Calculated properties

| Formula | Space group | Case | Theory | Remark | Result |
|---|---|---|---|---|---|
| water attack facilitated by NH3(aq) on the SiN_x model cluster Si(NH2)(OH)2-NH2 with rupture of the Si–N bond | - | 1 M etchant, 3 more waters treated explicitly, associative channel | PBE0-D3(BJ)/SMD//B3LYP-D4 | this method missed its lab check; the change with temperature is unreliable; ωB97M-V's Si-N barriers are far below those from measured etch rates | decadic logarithm of the Eyring–Polanyi rate per bond in s⁻¹ at 80 °C with etchant at 1 mol dm⁻³ 4.0 |
| gas-phase formation of MoCl2F4 and HF from MoClF5 and HCl by protonolysis | - | - | r2SCAN-D4//ωB97X-D3(BJ) | the same calculation in ωB97M-V missed its lab check on activation energies | Δ‡H at 298 K (singlet PES, referenced to separated reactants) 77.0 kJ/mol |
| copper | Fm-3m | Ni-S complex formed by replacing two Cu atoms with one Ni and one S, supercell of 108 sites, pair distance 2.21 Å, ideal sites 2.53 Å apart, 4 shared host neighbours | PBEsol on rescaled r2SCAN geometries | the same calculation in r2SCAN missed its lab check on indium's pairs in Cu and Ag | binding energy of the complex (positive if association is favoured) 0.121 eV |
| otherwise H-passivated Si(001)-(2×1) surface | - | band of the symmetric Si-H stretch of SiH3 bonded to Si (one mode per cell) at the reacting site after the step SiH3Cl(g) → SiH3* + Cl* (at the two atoms of one dimer (bare Si and bare Si)), lateral cell size 2.4 nm² | DFT-PBEsol | the product may have lower forms | average length of the stretching bonds 1.500 Å |
| gas-phase formation of MoOI4 and HCl from MoOClI3 and HI by protonolysis | - | - | ωB97M-V//ωB97X-D3(BJ) | this method missed its lab check on transition metals' reaction enthalpies | heat of reaction ΔH at 298 K 5.2 kJ/mol; reaction Gibbs energy ΔrG at 100 °C and 1 bar 7.3 kJ/mol; reaction Gibbs energy ΔrG at 200 °C and 1 bar 8.4 kJ/mol; reaction Gibbs energy ΔrG at 300 °C and 1 bar 9.7 kJ/mol; reaction Gibbs energy ΔrG at 400 °C and 1 bar 11.1 kJ/mol |
| monoclinic zirconium(IV) oxide | - | Rh replacing Zr (RhZr), charge +1, spin 1, about C1 symmetry, nucleus: Rh with 6 O at 1.82 to 2.14 Å, part of the defect and with the most spin | DD-PBE0 on HSE06 geometries | transition-metal guests' couplings missed their lab check; the orbital term is left out, and may be large | isotropic ¹⁰³Rh hyperfine coupling a 37.2 MHz; anisotropic ¹⁰³Rh hyperfine constant b (A∥ = a + 2b) -10.5 MHz |
| cubic diindium trioxide | - | oxygen–indium divacancy (VO–VIn), 6-coordinate In site, mean In–O bond length 2.19 Å, spin-only moments 1 μB (charge +2) and 0 μB (charge +1) | DFT-r2SCAN | one charge is never the lowest (negative U); a lower electronic state was found; the host also self-traps holes; such barriers missed their lab check, and real ones can be far lower | classical hole-capture energy barrier from the crossing of the configuration-coordinate curves, initial charge +1 0.02 eV; Marcus barrier height for hole trapping at the defect with charge +1 0.02 eV |
| β-Si3N4(0001) with 6.0 NH2 and 6.0 NH per nm² | - | band of the scissor of NH2 bonded to Hf and Si (3 modes per cell) at the reacting site before the step N-H* + N-HfCl3* → (N)2HfCl2* + HCl (earlier: HfCl4 binds at N-H and loses Cl as HCl), 1.5 nm² cell | r2SCAN+rVV10 | such values missed their lab check in r2SCAN+rVV10 | ω_harm (intensity-weighted mean) 1562 cm⁻¹; harmonic wavenumber with deuterium substituted for hydrogen 1155 cm⁻¹ |